r2SCAN+rVV10 run on CsZnSbTe3 (Cmcm) finished: interband ε2 (0.5 eV) = 18, interband ε2 (0.75 eV) = 10, interband ε2 (1 eV) = 7.7, interband ε2 (1.25 eV) = 2.1, interband ε2 (1.5 eV) = 8.1, interband ε2 (2 eV) = 4.6
r2SCAN run on Sr2Pt9Al16 (Immm) finished: interband ε2 (0.5 eV) = 74, interband ε2 (0.75 eV) = 46, interband ε2 (1 eV) = 32, interband ε2 (1.25 eV) = 26, interband ε2 (1.5 eV) = 21, interband ε2 (2 eV) = 12
r2SCAN run on ordered Sr0.5Ca0.5Mg0.5Zn0.5 (F-43m, No. 216) finished: interband ε2 (0.5 eV) = 59, interband ε2 (0.75 eV) = 16, interband ε2 (1 eV) = 8.0, interband ε2 (1.25 eV) = 8.7, interband ε2 (1.5 eV) = 11, interband ε2 (2 eV) = 12
r2SCAN run on Sc4RhPd2 (R-3m) finished: interband ε2 (0.5 eV) = 53, interband ε2 (0.75 eV) = 52, interband ε2 (1 eV) = 42, interband ε2 (1.25 eV) = 26, interband ε2 (1.5 eV) = 17, interband ε2 (2 eV) = 13
r2SCAN run on GaIrFeTa (F-43m, No. 216) finished: interband ε2 (0.5 eV) = 41, interband ε2 (0.75 eV) = 32, interband ε2 (1 eV) = 21, interband ε2 (1.25 eV) = 19, interband ε2 (1.5 eV) = 18, interband ε2 (2 eV) = 18
r2SCAN run on MoTa (P21/m, No. 11) finished: interband ε2 (0.5 eV) = 62, interband ε2 (0.75 eV) = 41, interband ε2 (1 eV) = 44, interband ε2 (1.25 eV) = 39, interband ε2 (1.5 eV) = 30, interband ε2 (2 eV) = 24
r2SCAN+U run on Mn4Zn3YO12 (Im-3, No. 204) finished: interband ε2 (3 eV) = 3.3, interband ε2 (5 eV) = 5.1
r2SCAN run on LaScPt2Cu (I-4m2) finished: interband ε2 (0.5 eV) = 89, interband ε2 (0.75 eV) = 43, interband ε2 (1 eV) = 33, interband ε2 (1.25 eV) = 22, interband ε2 (1.5 eV) = 15, interband ε2 (2 eV) = 14
r2SCAN run on InPd4Ca (F-43m, No. 216) finished: interband ε2 (3 eV) = 8.4, interband ε2 (5 eV) = 7.0
r2SCAN run on SnAl3IrY3Si (P-6, No. 174) finished: interband ε2 (3 eV) = 16, interband ε2 (5 eV) = 8.6
r2SCAN run on ScIrGa4Al (P4/mmm) finished: interband ε2 (0.5 eV) = 42, interband ε2 (0.75 eV) = 36, interband ε2 (1 eV) = 33, interband ε2 (1.25 eV) = 28, interband ε2 (1.5 eV) = 25, interband ε2 (2 eV) = 20
r2SCAN run on Al4Sc5La (P4/mmm, No. 123) finished: interband ε2 (0.5 eV) = 49, interband ε2 (0.75 eV) = 33, interband ε2 (1 eV) = 33, interband ε2 (1.25 eV) = 30, interband ε2 (1.5 eV) = 32, interband ε2 (2 eV) = 27
r2SCAN+rVV10 run on InY2S (R3m, No. 160) finished: interband ε2 (0.5 eV) = 49, interband ε2 (0.75 eV) = 29, interband ε2 (1 eV) = 14, interband ε2 (1.25 eV) = 20, interband ε2 (1.5 eV) = 19, interband ε2 (2 eV) = 16
r2SCAN run on CuPt2Ca2 (Immm, No. 71) finished: interband ε2 (0.5 eV) = 21, interband ε2 (0.75 eV) = 26, interband ε2 (1 eV) = 30, interband ε2 (1.25 eV) = 14, interband ε2 (1.5 eV) = 16, interband ε2 (2 eV) = 10
r2SCAN run on ZrCo2SiB (I4mm) finished: interband ε2 (3 eV) = 12, interband ε2 (5 eV) = 9.4
r2SCAN+rVV10 run on Ti3InS6 (P-3m1, No. 164) finished: interband ε2 (3 eV) = 5.5, interband ε2 (5 eV) = 10